Relaxed structures from a DFT study of Zn on Si's site at the Lomer edge dislocation in Si (Fd-3m)

They can include metastable forms and reference structures, such as a clean host or a free molecule. Learned potentials proposed many of the starting structures, and made any amorphous part.

The defect in the dipole's cell (Si559Zn, charge -1, net moment 1 μB), relaxed in r2SCAN:
560
Lattice="19.118 -19.3038 -1.9265 19.1181 19.3038 1.9234 0 0 15.3992" pbc="T T T"
Si 19.2 -17.247 -0.002
Si 21.216 -15.863 -0.003
Si 17.388 -15.842 -0.002
Si 15.893 -11.683 -0.003
Si 19.631 -11.735 -0.004
Si 23.473 -11.724 -0.004
Si 12.125 -11.562 -0.003
Si 25.452 -10.355 -0.006
Si 10.194 -10.296 0
Si 14.049 -10.296 -0.002
Si 17.782 -10.319 -0.003
Si 21.554 -10.337 -0.006
Si 8.276 -6.473 0
Si 12.116 -6.473 0
Si 15.828 -6.31 -0.001
Si 19.536 -6.187 -0.004
Si 23.413 -6.139 -0.008
Si 27.37 -5.996 -0.016
Si 31.288 -6.04 0.009
Si 10.196 -5.238 0
Si 6.494 -5.023 0
Si 13.899 -5.023 -0.001
Si 17.579 -4.813 -0.002
Si 21.4 -4.794 -0.007
Si 25.303 -4.687 -0.032
Si 33.35 -4.742 -0.003
Si 29.36 -4.558 -0.028
Si 9.003 -1.243 -0.001
Si 11.385 -1.243 0
Si 5.413 -0.763 0
Si 14.973 -0.762 -0.002
Si 1.544 -0.707 0
Si 18.843 -0.703 -0.002
Si 22.715 -0.652 -0.002
Si 35.908 -0.666 -0.004
Si 26.602 -0.58 -0.003
Si 31.966 -0.553 -0.012
Si 18.85 -18.591 1.923
Si 17.58 -14.485 1.922
Si 21.397 -14.491 1.922
Si 19.532 -13.104 1.921
Si 23.397 -13.128 1.921
Si 15.823 -12.997 1.922
Si 10.195 -9.015 1.925
Si 14.05 -9.013 1.924
Si 17.784 -8.983 1.922
Si 21.556 -8.946 1.919
Si 25.456 -8.917 1.918
Si 29.314 -8.913 1.919
Si 8.264 -7.749 1.925
Si 12.126 -7.749 1.925
Si 15.893 -7.624 1.924
Si 19.629 -7.558 1.92
Si 23.474 -7.554 1.915
Si 27.38 -7.458 1.907
Si 10.194 -3.992 1.924
Si 6.585 -3.721 1.925
Si 13.805 -3.721 1.924
Si 17.388 -3.456 1.923
Si 21.216 -3.427 1.921
Si 25.171 -3.323 1.917
Si 33.465 -3.34 1.921
Si 29.308 -3.102 1.908
Si 8.506 -2.477 1.924
Si 11.883 -2.477 1.924
Si 4.988 -2.097 1.925
Si 15.4 -2.096 1.923
Si 19.197 -2.049 1.922
Si 23.058 -2.012 1.918
Si 35.571 -2.019 1.922
Si 27.051 -1.855 1.934
Si 31.568 -1.894 1.919
Si 7.939 1.899 1.924
Si 12.447 1.898 1.924
Si 3.94 2.025 1.924
Si 16.447 2.025 1.923
Si 20.304 2.06 1.923
Si 24.086 2.106 1.926
Si 34.521 2.097 1.92
Si 27.625 2.475 1.922
Si 30.993 2.462 1.913
Si 10.193 3.116 1.923
Si 6.045 3.348 1.923
Si 14.342 3.346 1.924
Si 18.289 3.44 1.924
Si 22.111 3.471 1.93
Si 25.699 3.715 1.925
Si 32.915 3.711 1.92
Si 29.313 3.989 1.925
Si 8.259 7.494 1.922
Si 12.131 7.49 1.923
Si 16.038 7.572 1.924
Si 19.879 7.564 1.923
Si 23.614 7.62 1.923
Si 27.381 7.742 1.922
Si 10.196 8.938 1.921
Si 14.061 8.937 1.924
Si 17.957 8.958 1.924
Si 21.726 8.983 1.923
Si 25.458 9.007 1.924
Si 23.685 12.993 1.924
Si 16.12 13.137 1.926
Si 19.982 13.108 1.924
Si 18.121 14.498 1.924
Si 21.934 14.488 1.924
Si 19.2 -17.247 3.848
Si 21.216 -15.863 3.847
Si 17.389 -15.842 3.847
Si 15.892 -11.685 3.849
Si 19.63 -11.737 3.846
Si 23.473 -11.724 3.845
Si 25.452 -10.356 3.843
Si 17.781 -10.32 3.847
Si 21.552 -10.34 3.844
Si 8.274 -6.473 3.85
Si 12.115 -6.473 3.849
Si 15.826 -6.31 3.849
Si 19.531 -6.191 3.846
Si 23.4 -6.159 3.844
Si 27.354 -6.022 3.842
Si 31.275 -6.031 3.844
Si 10.195 -5.238 3.849
Si 6.492 -5.023 3.85
Si 13.898 -5.023 3.849
Si 17.577 -4.814 3.847
Si 21.395 -4.801 3.844
Si 25.289 -4.728 3.838
Si 33.339 -4.737 3.846
Si 29.316 -4.559 3.837
Si 9.003 -1.243 3.849
Si 11.385 -1.244 3.849
Si 5.412 -0.763 3.849
Si 14.976 -0.763 3.848
Si 1.541 -0.707 3.849
Si 18.848 -0.706 3.847
Si 22.722 -0.664 3.846
Si 35.904 -0.665 3.846
Si 31.961 -0.545 3.845
Si 7.546 0.548 3.849
Si 12.841 0.547 3.848
Si 3.605 0.671 3.849
Si 16.783 0.671 3.848
Si 20.658 0.714 3.846
Si 24.529 0.771 3.848
Si 34.095 0.766 3.846
Si 30.499 1.242 3.849
Si 10.193 4.578 3.848
Si 6.171 4.747 3.848
Si 14.216 4.744 3.849
Si 18.11 4.81 3.849
Si 25.608 5.02 3.848
Si 33.014 5.017 3.845
Si 29.315 5.236 3.849
Si 8.232 6.044 3.847
Si 12.156 6.042 3.848
Si 16.11 6.17 3.849
Si 23.681 6.31 3.849
Si 27.393 6.468 3.849
Si 31.235 6.471 3.849
Si 17.959 10.348 3.849
Si 21.727 10.319 3.849
Si 25.459 10.291 3.849
Si 16.043 11.734 3.85
Si 19.883 11.741 3.849
Si 23.617 11.68 3.849
Si 22.12 15.845 3.849
Si 18.295 15.87 3.848
Si 20.311 17.252 3.848
Si 12.126 -11.561 3.852
Si 10.195 -10.295 3.851
Si 14.05 -10.296 3.851
Si 26.663 -0.546 3.862
Si 28.116 1.247 3.852
Si 21.921 4.824 3.851
Si 19.973 6.201 3.851
Si 14.064 10.366 3.853
Si 12.145 11.818 3.851
Si 18.85 -18.591 5.773
Si 17.579 -14.486 5.773
Si 21.397 -14.491 5.772
Si 19.531 -13.105 5.771
Si 23.398 -13.128 5.771
Si 15.822 -12.997 5.775
Si 10.195 -9.014 5.776
Si 14.05 -9.011 5.776
Si 17.783 -8.984 5.773
Si 21.553 -8.951 5.77
Si 25.452 -8.924 5.77
Si 29.313 -8.917 5.771
Si 8.264 -7.748 5.775
Si 12.126 -7.748 5.775
Si 15.893 -7.623 5.774
Si 19.626 -7.56 5.771
Si 23.469 -7.562 5.769
Si 27.378 -7.469 5.77
Si 10.194 -3.992 5.774
Si 6.584 -3.721 5.774
Si 13.805 -3.721 5.774
Si 17.389 -3.457 5.772
Si 21.217 -3.432 5.77
Si 25.167 -3.336 5.767
Si 33.464 -3.341 5.772
Si 29.314 -3.109 5.771
Si 8.506 -2.476 5.774
Si 11.883 -2.477 5.774
Si 4.987 -2.097 5.774
Si 15.401 -2.096 5.773
Si 19.198 -2.05 5.772
Si 23.057 -2.016 5.77
Si 35.57 -2.019 5.772
Si 27.061 -1.887 5.772
Si 31.568 -1.892 5.772
Si 7.939 1.899 5.773
Si 12.448 1.898 5.773
Si 3.939 2.025 5.774
Si 16.449 2.024 5.772
Si 20.307 2.056 5.772
Si 24.1 2.1 5.772
Si 34.521 2.099 5.771
Si 27.625 2.481 5.776
Si 31 2.474 5.775
Si 10.193 3.116 5.773
Si 6.044 3.348 5.773
Si 14.342 3.346 5.773
Si 18.291 3.439 5.772
Si 22.116 3.465 5.773
Si 25.701 3.721 5.775
Si 32.921 3.719 5.773
Si 29.315 3.993 5.776
Si 8.258 7.493 5.772
Si 12.13 7.49 5.773
Si 16.039 7.57 5.775
Si 19.877 7.568 5.774
Si 23.615 7.621 5.775
Si 27.382 7.742 5.775
Si 10.194 8.938 5.771
Si 14.062 8.934 5.776
Si 17.955 8.96 5.774
Si 21.726 8.984 5.774
Si 25.459 9.008 5.775
Si 23.683 12.993 5.773
Si 16.112 13.139 5.774
Si 19.978 13.109 5.774
Si 18.115 14.499 5.773
Si 21.93 14.488 5.773
Si 19.2 -17.247 7.698
Si 21.216 -15.863 7.697
Si 17.388 -15.842 7.698
Si 15.892 -11.684 7.7
Si 19.629 -11.738 7.697
Si 23.472 -11.725 7.697
Si 12.125 -11.562 7.703
Si 25.452 -10.357 7.698
Si 10.194 -10.296 7.701
Si 14.048 -10.297 7.7
Si 17.781 -10.32 7.698
Si 21.551 -10.342 7.696
Si 8.274 -6.473 7.7
Si 12.115 -6.472 7.699
Si 15.826 -6.309 7.699
Si 19.531 -6.191 7.696
Si 23.398 -6.161 7.694
Si 27.353 -6.023 7.698
Si 31.276 -6.032 7.698
Si 10.194 -5.238 7.699
Si 6.492 -5.023 7.699
Si 13.898 -5.023 7.699
Si 17.578 -4.814 7.697
Si 21.395 -4.802 7.696
Si 25.287 -4.73 7.694
Si 33.339 -4.737 7.698
Si 29.316 -4.56 7.704
Si 9.003 -1.243 7.698
Si 11.385 -1.243 7.699
Si 5.412 -0.763 7.699
Si 14.975 -0.763 7.697
Si 1.541 -0.707 7.699
Si 18.847 -0.706 7.697
Si 22.72 -0.664 7.695
Si 35.904 -0.665 7.697
Si 26.66 -0.548 7.682
Si 31.962 -0.546 7.7
Si 7.546 0.548 7.698
Si 12.84 0.547 7.698
Si 3.605 0.671 7.699
Si 16.783 0.671 7.697
Si 20.657 0.714 7.697
Si 24.528 0.771 7.696
Si 34.095 0.766 7.697
Si 28.116 1.244 7.7
Si 30.499 1.241 7.701
Si 10.193 4.578 7.698
Si 6.171 4.747 7.698
Si 14.216 4.744 7.698
Si 18.111 4.808 7.697
Si 21.922 4.823 7.695
Si 25.609 5.018 7.703
Si 33.013 5.015 7.702
Si 29.312 5.23 7.705
Si 8.232 6.044 7.697
Si 12.155 6.041 7.697
Si 16.112 6.167 7.698
Si 19.973 6.2 7.696
Si 23.682 6.308 7.7
Si 27.392 6.467 7.701
Si 31.232 6.467 7.702
Si 17.956 10.349 7.699
Si 21.725 10.32 7.699
Si 25.458 10.292 7.699
Si 14.058 10.373 7.698
Si 16.039 11.737 7.699
Si 19.881 11.742 7.699
Si 23.615 11.68 7.698
Si 12.133 11.828 7.698
Si 22.119 15.845 7.698
Si 18.293 15.87 7.698
Si 20.31 17.252 7.698
Si 18.851 -18.592 9.622
Si 17.579 -14.486 9.623
Si 21.396 -14.492 9.622
Si 19.531 -13.105 9.623
Si 23.397 -13.129 9.622
Si 15.821 -12.999 9.625
Si 10.195 -9.014 9.625
Si 14.05 -9.011 9.624
Si 17.784 -8.982 9.623
Si 21.555 -8.949 9.62
Si 25.456 -8.919 9.623
Si 29.314 -8.915 9.622
Si 8.264 -7.748 9.625
Si 12.126 -7.748 9.624
Si 15.894 -7.623 9.623
Si 19.629 -7.558 9.622
Si 23.472 -7.559 9.621
Si 27.381 -7.459 9.632
Si 10.194 -3.991 9.624
Si 6.584 -3.721 9.624
Si 13.805 -3.721 9.623
Si 17.388 -3.456 9.622
Si 21.215 -3.428 9.62
Si 25.167 -3.329 9.615
Si 33.465 -3.34 9.624
Si 29.31 -3.105 9.635
Si 8.506 -2.476 9.623
Si 11.883 -2.477 9.624
Si 4.988 -2.097 9.624
Si 15.4 -2.096 9.623
Si 19.196 -2.049 9.622
Si 23.056 -2.013 9.622
Si 35.571 -2.019 9.622
Si 27.048 -1.863 9.608
Si 31.568 -1.895 9.626
Si 7.939 1.899 9.623
Si 12.447 1.898 9.623
Si 3.939 2.025 9.624
Si 16.447 2.025 9.622
Si 20.303 2.059 9.621
Si 24.084 2.105 9.619
Si 34.521 2.097 9.624
Si 27.621 2.461 9.636
Si 30.992 2.458 9.638
Si 10.193 3.116 9.623
Si 6.044 3.348 9.623
Si 14.341 3.346 9.623
Si 18.288 3.439 9.622
Si 22.11 3.47 9.617
Si 25.701 3.711 9.627
Si 32.913 3.71 9.627
Si 29.309 3.981 9.631
Si 8.258 7.492 9.623
Si 12.13 7.49 9.623
Si 16.039 7.569 9.621
Si 19.88 7.563 9.624
Si 23.614 7.62 9.625
Si 27.381 7.742 9.626
Si 10.194 8.937 9.624
Si 14.062 8.934 9.62
Si 17.958 8.957 9.623
Si 21.726 8.983 9.623
Si 25.458 9.007 9.624
Si 23.682 12.994 9.623
Si 16.112 13.139 9.624
Si 19.978 13.109 9.623
Si 18.114 14.499 9.623
Si 21.93 14.488 9.623
Si 19.199 -17.247 11.548
Si 21.216 -15.863 11.547
Si 17.386 -15.843 11.547
Si 15.893 -11.683 11.548
Si 19.631 -11.736 11.547
Si 23.473 -11.724 11.546
Si 12.125 -11.562 11.55
Si 25.452 -10.356 11.547
Si 10.194 -10.296 11.55
Si 14.049 -10.296 11.549
Si 17.782 -10.319 11.548
Si 21.554 -10.338 11.547
Si 8.275 -6.473 11.549
Si 12.116 -6.472 11.549
Si 15.827 -6.309 11.548
Si 19.535 -6.187 11.546
Si 23.408 -6.146 11.541
Si 31.288 -6.041 11.534
Si 10.195 -5.238 11.549
Si 6.493 -5.023 11.549
Si 13.899 -5.022 11.548
Si 17.579 -4.812 11.547
Si 21.399 -4.795 11.547
Si 33.35 -4.742 11.547
Si 9.003 -1.243 11.548
Si 11.385 -1.243 11.549
Si 5.413 -0.763 11.549
Si 14.972 -0.762 11.547
Si 1.544 -0.707 11.549
Si 18.841 -0.704 11.546
Si 22.709 -0.653 11.543
Si 35.908 -0.666 11.547
Si 26.587 -0.59 11.541
Si 7.547 0.548 11.548
Si 12.839 0.548 11.548
Si 3.606 0.671 11.549
Si 16.779 0.672 11.547
Si 20.65 0.716 11.545
Si 24.529 0.769 11.528
Si 34.094 0.761 11.547
Si 10.193 4.578 11.548
Si 6.171 4.747 11.548
Si 14.216 4.744 11.548
Si 18.111 4.809 11.548
Si 21.926 4.815 11.55
Si 8.232 6.044 11.548
Si 12.156 6.041 11.548
Si 16.111 6.169 11.548
Si 19.977 6.196 11.549
Si 23.682 6.305 11.549
Si 27.389 6.465 11.55
Si 17.959 10.347 11.547
Si 21.727 10.319 11.548
Si 25.459 10.292 11.549
Si 14.064 10.366 11.543
Si 16.043 11.733 11.547
Si 19.883 11.741 11.548
Si 23.616 11.68 11.548
Si 12.145 11.817 11.545
Si 22.12 15.845 11.548
Si 18.295 15.87 11.548
Si 20.311 17.252 11.548
Si 27.369 -5.999 11.554
Si 25.295 -4.7 11.559
Si 29.359 -4.559 11.571
Si 31.967 -0.555 11.559
Si 28.081 1.196 11.555
Si 30.474 1.213 11.556
Si 25.608 5.013 11.552
Si 33.011 5.013 11.551
Si 29.308 5.226 11.555
Si 31.228 6.463 11.55
Si 18.851 -18.592 13.473
Si 17.579 -14.486 13.472
Si 21.397 -14.491 13.471
Si 19.531 -13.105 13.471
Si 23.397 -13.128 13.471
Si 15.821 -12.999 13.472
Si 10.195 -9.014 13.474
Si 14.051 -9.011 13.473
Si 17.786 -8.981 13.472
Si 21.56 -8.942 13.47
Si 25.457 -8.916 13.47
Si 29.316 -8.912 13.47
Si 8.264 -7.748 13.474
Si 12.127 -7.748 13.474
Si 15.895 -7.622 13.473
Si 19.63 -7.556 13.471
Si 23.478 -7.547 13.469
Si 27.383 -7.46 13.47
Si 10.195 -3.992 13.474
Si 6.587 -3.722 13.474
Si 13.803 -3.721 13.473
Si 17.381 -3.456 13.472
Si 21.203 -3.421 13.469
Si 25.136 -3.268 13.452
Si 33.504 -3.343 13.472
Si 29.383 -3.085 13.47
Si 8.507 -2.477 13.473
Si 11.882 -2.477 13.474
Si 4.992 -2.097 13.474
Si 15.396 -2.095 13.472
Si 19.187 -2.047 13.472
Si 23.043 -2.005 13.469
Si 35.593 -2.024 13.472
Zn 27.206 -1.883 13.481
Si 31.609 -1.931 13.473
Si 7.939 1.899 13.473
Si 12.447 1.899 13.473
Si 3.939 2.025 13.474
Si 16.447 2.025 13.472
Si 20.305 2.058 13.472
Si 24.102 2.083 13.474
Si 34.519 2.096 13.472
Si 27.614 2.446 13.479
Si 30.985 2.455 13.475
Si 10.193 3.116 13.473
Si 6.044 3.348 13.473
Si 14.342 3.346 13.473
Si 18.29 3.439 13.473
Si 22.123 3.455 13.473
Si 25.7 3.707 13.475
Si 32.908 3.706 13.473
Si 29.299 3.971 13.475
Si 8.259 7.494 13.473
Si 12.131 7.49 13.473
Si 16.038 7.571 13.473
Si 19.879 7.563 13.473
Si 23.615 7.619 13.473
Si 27.381 7.742 13.474
Si 10.196 8.938 13.473
Si 14.061 8.937 13.473
Si 17.957 8.957 13.473
Si 21.726 8.983 13.473
Si 25.458 9.007 13.473
Si 23.684 12.993 13.473
Si 16.12 13.136 13.471
Si 19.982 13.108 13.472
Si 18.12 14.498 13.473
Si 21.933 14.488 13.473
Si 7.547 0.548 15.398
Si 12.839 0.548 15.398
Si 3.606 0.671 15.399
Si 16.78 0.672 15.398
Si 20.653 0.715 15.398
Si 24.536 0.769 15.419
Si 34.094 0.762 15.396
Si 28.083 1.209 15.411
Si 30.474 1.217 15.396
Si 10.193 4.579 15.398
Si 6.171 4.747 15.398
Si 14.217 4.744 15.398
Si 18.111 4.81 15.398
Si 21.926 4.816 15.396
Si 25.607 5.014 15.397
Si 33.011 5.014 15.395
Si 29.308 5.227 15.395
Si 8.232 6.044 15.397
Si 12.156 6.042 15.398
Si 16.111 6.169 15.398
Si 19.977 6.196 15.397
Si 23.682 6.306 15.398
Si 27.39 6.465 15.398
Si 31.229 6.464 15.396
Si 17.958 10.348 15.398
Si 21.727 10.319 15.398
Si 25.459 10.292 15.398
Si 14.061 10.372 15.398
Si 16.043 11.736 15.398
Si 19.883 11.741 15.398
Si 23.616 11.68 15.398
Si 12.141 11.828 15.398
Si 22.127 15.844 15.398
Si 18.311 15.868 15.398
Si 20.321 17.252 15.398
